- aqueous [Ru(HO2)(OH)3(H2O)2], octahedral, triplet, ligand bound by 1 O, protonated at O; ligand, in any protonation state: peroxide: B3LYP-D4/C-PCM with no outer waters bond length from Ru to the ligand's O 1.920 Å, shortest bond length from Ru to hydroxide 1.938 Å, longest bond length from Ru to hydroxide 1.949 Å, bond length from Ru to water 2.167 Å
- aqueous [Ru(HO2)2(OH)2(H2O)2] complex, octahedral, triplet, ligand bound by 2 O, protonated at O ×2; ligand, in any protonation state: peroxide: B3LYP-D4/C-PCM with no outer waters bond length from Ru to the ligand's O 1.929 Å, bond length from Ru to hydroxide 1.947 Å, shortest bond length from Ru to water 2.161 Å, longest bond length from Ru to water 2.166 Å
- aqueous [Ru(HCO3)(OH)(H2O)4]⁺, octahedral, doublet, ligand bound by 1 O, protonated at O; ligand, in any protonation state: carbonate: B3LYP-D4/C-PCM with no outer waters bond length from Ru to the ligand's O 2.024 Å, bond length from Ru to hydroxide 1.919 Å, shortest bond length from Ru to water 2.090 Å, longest bond length from Ru to water 2.133 Å
- aqueous [Ru(NO3)(H2O)5]⁺, octahedral, singlet, ligand bound by 1 O; ligand, in any protonation state: nitrate: B3LYP-D4/C-PCM with no outer waters bond length from Ru to the ligand's O 2.075 Å, shortest bond length from Ru to water 2.134 Å, longest bond length from Ru to water 2.139 Å
- Ru(HO2)(OH)4(H2O)⁻ (aq), octahedral, triplet, ligand bound by 1 O, protonated at O; ligand, in any protonation state: peroxide: B3LYP-D4/C-PCM with no outer waters bond length from Ru to the ligand's O 1.957 Å, shortest bond length from Ru to hydroxide 1.953 Å, longest bond length from Ru to hydroxide 1.995 Å, bond length from Ru to water 2.193 Å